We ran LC-ωPBE + transition-state theory with a kT/h prefactor on a dangling bond on a Si atom bonded to three O atoms, near the interface of nitrided SiO$_{2}$ on Si$_{0.75}$Ge$_{0.25}$(110) strained to Si (6.1 Å into the amorphous SiO2 from interface 1, total charge 0, reaction: Si• + H2O → Si-OH + H) (remark: one path at one site in one model; the bonds that change differ from those named; only one step of a longer route, starting from an intermediate; the products have a lower arrangement; not checked against measurements) and found that its log10 of the zero-point-corrected reverse rate per second (at 125 °C) is -2.0 and its log10 of the zero-point-corrected reverse rate per second (at 400 °C) is 4.3.

When Si dangling bond with two Si and one O back bonds near the Si(001)/HfO$_{2}$ interface (0.4 Å into the Si from interface 1, the upper (001) face of Si against HfO2, total charge +1, reaction: Si-H → bare Si + H in a nearby bond) is calculated with HISS + transition-state theory with a kT/h prefactor (remark: one path at one site in one model; the same calculation in HSE06 missed its lab check), the log10 of the zero-point-corrected reverse rate per second (at 125 °C) is 0.5 and the log10 of the zero-point-corrected reverse rate per second (at 400 °C) is 5.8.

We ran r2SCAN + transition-state theory with a kT/h prefactor on a near-interface Si dangling bond with three O back-bonds at SiO$_{2}$/Si-strained Si$_{0.5}$Ge$_{0.5}$(001) (3.6 Å into the amorphous SiO2 from interface 2, total charge 0, reaction: Si-H + H2O → Si-OH + H2) (remark: one path at one site in one model; an end point may not be fully relaxed; the products have a lower arrangement; not checked against measurements) and found that its log10 of the zero-point-corrected reverse rate per second (at 125 °C) is -12.6 and its log10 of the zero-point-corrected reverse rate per second (at 400 °C) is -2.0.

When a near-interface V_O at Si(001)/SiO$_{2}$, interface model 3 (2.0 Å into the amorphous SiO2 from interface 1, total charge +1, reaction: among the atoms of Si-H-Si, a step that breaks Si-H and forms Si-Si and O-H) is calculated with HSE06 + transition-state theory with a kT/h prefactor (remark: one path at one site in one model; a more direct path may be much lower; the products have a lower arrangement; not checked against measurements), the log10 of the zero-point-corrected reverse rate per second (at 125 °C) is -7.5 and the log10 of the zero-point-corrected reverse rate per second (at 400 °C) is 1.1.